Formula  Symmetry  Case  Method  Result
FeTeSe  Pmn2_1  under uniaxial strain of -1.5% in the [010] direction  DFT-PBEsol  longest distance from Fe to its first shell of neighbours 2.474 Å; mean transverse strain 0.374 %
NaLiFe2F6  Amm2  under uniaxial strain of +1% in the [001] direction  DFT-PBEsol  longest distance from Fe to its first shell of neighbours 2.075 Å; mean transverse strain -0.327 %
FePt2Ni  Cmmm  +2% biaxial strain in the (001) plane  DFT-PBEsol  longest distance from Fe to its first shell of neighbours 2.755 Å; strain normal to the (001) plane -1.399 %
Ni3Fe  C2/m  (001) in-plane biaxial strain of +1%  DFT-PBE  longest distance from Fe to its first shell of neighbours 2.534 Å; strain normal to the (001) plane -0.986 %
Mn2FePtNi12  Pmmm  +1% biaxial strain in the (010) plane  DFT-PBEsol  longest distance from Fe to its first shell of neighbours 2.515 Å; strain normal to the (010) plane -1.191 %
MnFe2Ni3  C2/m  (100) in-plane biaxial strain of -1%  DFT-PBEsol  longest distance from Fe to its first shell of neighbours 2.533 Å; strain normal to the (100) plane 0.960 %
FeSe  Cmme  -  rev-vdW-DF2  longest distance from Fe to its first shell of neighbours 2.590 Å
Fe5Pt3Ni4  Pm  (001) in-plane biaxial strain of +2.4%  DFT-PBEsol  longest distance from Fe to its first shell of neighbours 2.733 Å; strain normal to the (001) plane -1.677 %
CrFeCl4  Cm  +2.4% biaxial strain in the (001) plane  rev-vdW-DF2  longest distance from Fe to its first shell of neighbours 2.531 Å; strain normal to the (001) plane -1.780 %
WFe  Cmmm  +2% uniaxial strain along [001]  DFT-PBEsol  longest distance from Fe to its first shell of neighbours 3.099 Å; mean transverse strain -0.508 %
NiFe  C2/m  (001) in-plane biaxial strain of -1.5%  DFT-PBEsol  longest distance from Fe to its first shell of neighbours 2.525 Å; strain normal to the (001) plane 1.435 %
MgFeCr4O8  Imm2  under uniaxial strain of -0.75% in the [100] direction  DFT-PBE  longest distance from Fe to its first shell of neighbours 1.982 Å; mean transverse strain 0.253 %